DFT results

When hexagonal AlW (P-6m2, #187) is calculated with AM05, the density of states within about 0.2 eV of the Fermi level is 0.599 states/eV per atom and the mean Fermi velocity is 6.438 10⁵ m/s.
We ran r2SCAN on monoclinic AlInSc3N5 (Cm, #8) and found that its lattice constant a is 9.950 Å, its lattice constant b is 4.495 Å, its lattice constant c is 7.003 Å, its density is 5.173 g/cm³, its mean distance to the nearest neighbour is 2.143 Å and its β of the conventional cell is 134.7 °.
Experimentally, unstrained CsMnCl3 (CsMnCl3 I (rhombohedral, 9-layer), R-3m) has a density of 3.48 g/cm³ (immersion). Experimentally, unstrained CsMnCl3 (CsMnCl3-I, rhombohedral, R-3m) has a = 7.288, c = 27.44 Å. When CsMnCl3 (R-3m) (+1.5% uniaxial strain along [1-100]) is calculated with PBEsol (remark: not the ground state), the lattice constant a is 7.277 Å, the lattice constant c is 26.88 Å, the density is 3.602 g/cm³, the mean distance to the nearest neighbour is 2.716 Å, the shortest distance from Mn to its first shell of neighbours is 2.491 Å and the longest distance from Mn to its first shell of neighbours is 2.532 Å.
When hexagonal CO2 (P6222, #180) is calculated with HSE06@PBE, the computed band gap is 8.6 eV.